Simulation summary

With r2SCAN, we obtain for Nb2Co (I4/mcm, No. 140) a Bader partial charge averaged over Nb sites of 0.60 e and a Bader partial charge averaged over Co sites of -1.20 e.
With r²SCAN+rVV10, we obtain for Cs2KInSb2 (Ibam, No. 72) a compression modulus of 15 GPa.